Calculations on VW8O25 (P-1) with r2SCAN meta-GGA (remark: the magnetic order is undecided) yield a largest atom-resolved magnetic moment of 0.64 Bohr magnetons, a saturation magnetization of 0.01 T, a magnitude of the spin polarisation of the Fermi-level density of states of 40 % and a magnetic energy difference ΔE = E_other − E_FM (lowest-energy other order) of 0.0 meV per magnetic atom. With r2SCAN meta-GGA, we obtain for Ti2CoAl2Si (Cmcm) a largest atom-resolved magnetic moment of 0.96 Bohr magnetons, a saturation magnetization of 0.35 T, a magnitude of the spin polarisation of the Fermi-level density of states of 4 % and a magnetic energy difference ΔE = E_other − E_FM (lowest-energy other order) of 31 meV per magnetic atom. With r2SCAN meta-GGA, we obtain for Bi4Sc11MoS24 (Pm) (remark: the magnetic order is undecided) a largest atom-resolved magnetic moment of 1.94 Bohr magnetons and a saturation magnetization of 0.04 T. Calculations on rhombohedral nickel indium oxide Ni6In2O9 (#148) with r2SCAN+U yield a largest atom-resolved magnetic moment of 1.67 Bohr magnetons, a saturation magnetization of 0.00 T and a magnetic energy difference ΔE = E_other − E_FM (lowest-energy other order) of -55 meV per magnetic atom. With r2SCAN meta-GGA, we obtain for hexagonal intermetallic CoPt (#194) a largest atom-resolved magnetic moment of 2.23 Bohr magnetons, a saturation magnetization of 1.08 T, a magnitude of the spin polarisation of the Fermi-level density of states of 53 % and a magnetic energy difference ΔE = E_other − E_FM (lowest-energy other order) of 25 meV per magnetic atom. When CoPt (CuAuI type, P4/mmm) is measured, the ordered moment is 1.6 μB (for Co, ordered). When CoPt (L1_0, P4/mmm) is measured, the saturation magnetisation is 1.01 T (298 K). With r2SCAN meta-GGA, we obtain for LaNb4S8 (P63/mmc) (remark: the magnetic order is undecided) a largest atom-resolved magnetic moment of 0.09 Bohr magnetons, a saturation magnetization of 0.02 T, a magnitude of the spin polarisation of the Fermi-level density of states of 17 % and a magnetic energy difference ΔE = E_other − E_FM (lowest-energy other order) of 1 meV per magnetic atom. Calculations on monoclinic sodium titanium oxide NaTi6O11 (#12) with r2SCAN meta-GGA (remark: the magnetic order is undecided) yield a largest atom-resolved magnetic moment of 0.27 Bohr magnetons, a saturation magnetization of 0.09 T, a magnitude of the spin polarisation of the Fermi-level density of states of 84 % and a magnetic energy difference ΔE = E_other − E_FM (lowest-energy other order) of 1.3 meV per magnetic atom. Calculations on LiMnCrO4 (P4122) with r2SCANh yield a largest atom-resolved magnetic moment of 2.58 Bohr magnetons, a saturation magnetization of 0.00 T and a magnetic energy difference ΔE = E_other − E_FM (lowest-energy other order) of -15 meV per magnetic atom. Calculations on rhombohedral aluminum rhenium oxide Al3ReO6 (#148) with r2SCAN meta-GGA yield a largest atom-resolved magnetic moment of 0.41 Bohr magnetons, a saturation magnetization of 0.00 T and a magnetic energy difference ΔE = E_other − E_FM (lowest-energy other order) of -62 meV per magnetic atom. Calculations on monoclinic F36Ga8HfIn2Mn (#5) with r2SCAN meta-GGA (remark: the magnetic order is undecided) yield a largest atom-resolved magnetic moment of 4.24 Bohr magnetons, a saturation magnetization of 0.10 T and a magnetic energy difference ΔE = E_other − E_FM (lowest-energy other order) of 0.0 meV per magnetic atom. Calculations on tetragonal cesium rhodium telluride CsRh6Te2 (#123) with r2SCAN+rVV10 (remark: the magnetic order is undecided) yield a largest atom-resolved magnetic moment of 1.05 Bohr magnetons, a saturation magnetization of 0.00 T, a magnitude of the spin polarisation of the Fermi-level density of states of 0.00 % and a magnetic energy difference ΔE = E_other − E_FM (lowest-energy other order) of -1 meV per magnetic atom. With r2SCAN meta-GGA, we obtain for monoclinic Ca8Ge11MoO32 (#5) (remark: the magnetic order is undecided) a largest atom-resolved magnetic moment of 1.02 Bohr magnetons, a saturation magnetization of 0.04 T and a magnetic energy difference ΔE = E_other − E_FM (lowest-energy other order) of 0.0 meV per magnetic atom. Calculations on Na2Ni2C6O15 (R-3c) with r2SCAN+U (remark: the magnetic order is undecided) yield a largest atom-resolved magnetic moment of 1.74 Bohr magnetons, a saturation magnetization of 0.00 T and a magnetic energy difference ΔE = E_other − E_FM (lowest-energy other order) of -1 meV per magnetic atom. Calculations on tetragonal vanadium oxide V3O (#136) with r2SCAN meta-GGA yield a largest atom-resolved magnetic moment of 0.78 Bohr magnetons, a saturation magnetization of 0.00 T and a magnitude of the spin polarisation of the Fermi-level density of states of 0.00 %. With r2SCAN+U, we obtain for monoclinic cobalt manganese oxide Co2Mn4O11 (#15) a largest atom-resolved magnetic moment of 2.54 Bohr magnetons, a saturation magnetization of 0.00 T and a magnetic energy difference ΔE = E_other − E_FM (lowest-energy other order) of -19 meV per magnetic atom. With r2SCAN+rVV10, we obtain for tetragonal cadmium manganese iron telluride CdMn2FeTe4 (#121) (remark: the magnetic order is undecided) a largest atom-resolved magnetic moment of 4.33 Bohr magnetons and a saturation magnetization of 0.00 T.